1. bare Ir(111) slab, Cl atom (bonded to Ga) of intact adsorbed GaCl3, areal coverage of 0.98 per square nanometer: r2SCAN+rVV10 (remark: at best metastable, as a reacted form is lower) d(Cl–Ga) 2.13 Å, height h above the top non-H atom of the adsorbate-free slab 4.2 Å
2. bare Cu(111) slab, Cl atom (in ClGa; bonded to Ga) of reacted GaCl3 (split into ClGa (on Cu) and 2 × Cl (on Cu)), areal coverage of 1.14 per square nanometer: r2SCAN+rVV10 (remark: other products may be lower) d(Cl–Ga) 2.12 Å, height h above the top non-H atom of the adsorbate-free slab 4.0 Å
3. bare Ru(0001), Cl atom (in ClGa; bonded to Ga) of reacted GaCl3 (split into ClGa (on Ru) and 2 × Cl (on Ru)), coverage 0.99 per nm²: r2SCAN+rVV10 (remark: other products may be lower) d(Cl–Ga) 2.12 Å, height h above the top non-H atom of the adsorbate-free slab 4.1 Å
4. NH₂/NH-terminated β-Si₃N₄(0001) with 6.0 NH₂ nm⁻² and 6.0 NH nm⁻², Cl atom (bonded to Ga; accepting an H bond from N; one of 3 alike) of intact adsorbed GaCl3, areal coverage of 0.67 per square nanometer: r2SCAN+rVV10 d(Cl–Ga) 2.17 Å, H···A contact length of the accepted hydrogen bond (D = N) 2.60 Å, height h above the top non-H atom of the adsorbate-free slab 2.5 Å
5. a-InGaZnO₄ (6.9 OH/nm²), Cl atom (in Cl2Ga; bonded to Ga; one of 2 alike) of reacted GaCl3 (split into Cl2Ga (on O) and Cl (on Zn)), areal coverage of 0.86 per square nanometer: r2SCAN+rVV10 (remark: one small patch, and a learned potential made the glass; the surface is metastable, as it has a lower form; other products may be lower) d(Cl–Ga) 2.12 Å, height h above the top non-H atom of the adsorbate-free slab 2.4 Å
6. clean NiSi(010) (Pnma setting, b the shortest axis), Cl atom (in Cl2Ga; bonded to Ga) of reacted GaCl3 (split into Cl2Ga (on Ni and Si) and Cl (on Si)), areal coverage of 0.89 per square nanometer: r2SCAN+rVV10 (remark: the thin slab distorts; the surface is metastable, as it has a lower form; other products may be lower) d(Cl–Ga) 2.15 Å, height h above the top non-H atom of the adsorbate-free slab 3.7 Å